First-principles data

IrNi5 (Amm2) by PBEsol+DMFT -> largest local d moment surviving at long times in the paramagnet 0.416 μ_B, maximum equal-time d-shell moment 1.059 μ_B, effective mass enhancement 1.978
As2S2Se (P21/c), two-dimensional crystal, thickness 1 layer by GLLB-SC -> computed minimum direct energy gap 3.558 eV
PbSn2S2Se (Cmc21), (001) surface, 8.8 Å film by HISS (remark: doubtful: it includes the strain energy of another functional's geometry) -> γ_surf 0.09 J/m^2
CaLa2SnO6 (R-3), Nb substituting for Sn, 1 in 4 by AM05 -> computed max. energy gap near EF 3.144 eV, computed HOMO-LUMO energy gap ΔEHL 0.481 eV
HfCu4Al (F-43m), neutral Cu-on-Hf antisite defect (Cu_Hf), 48-atom cell, chemical potentials of the pure elements by r2SCAN meta-GGA (remark: doubtful) -> formation energy E_f 0.37 eV
Sc2PdCuAl4 (Amm2), (110) surface, 8.8 Å film by r2SCAN+rVV10 -> γ_surf 2.14 J/m^2
ordered InSbSe0.5Te2.5 (Cm) by SOGGA -> D(E) averaged from about 0.4 eV below to about 0.4 eV above EF 0.211 states/eV per atom
MgLa2Zn4Si3 (P-4m2) by vdW-DF2 (remark: doubtful: it includes the strain energy of another functional's geometry) -> formation enthalpy -0.29 eV per atom
Hf2ZrIrN (Cmcm), (110) surface, 12.4 Å film by DFT (PBEsol) -> work function φ 3.50 eV
HfO (P-62m) by PBEsol+SOC -> computed E_gap 0.00 eV
Ta2V3Ni (R-3m), Nb substituting for Ta, 1 in 8 by r2SCAN meta-GGA (remark: doubtful: it includes the strain energy of another functional's geometry) -> energy of substitution 0.16 eV
Cd3HgZn2Te6 (P1), neutral Te vacancy (site 2 of 6), 36-atom cell, from the pure elements by DFT (PBEsol) -> formation energy E_f 1.93 eV
La3Zn2Ga (Cmmm) by DFT (PBEsol) -> formation enthalpy -0.37 eV per atom
In4N3P (P3m1), neutral In vacancy (V_In) (site 2 of 4), supercell size: 32 atoms by AM05 -> D(E) averaged from about 0.4 eV below to about 0.4 eV above EF 0.248 states/eV per atom
Ga4BAs4Sb (R3m), neutral Sb-on-As antisite defect (Sb_As) (site 3 of 4), 40-atom cell, chemical potentials of the pure elements by DFT-LDA (remark: doubtful: it includes the strain energy of another functional's geometry) -> formation energy E_f 0.54 eV
Na3Ba3SbBi2 (P-62m) by r2SCAN meta-GGA -> atomic volume 36.9 Å³/atom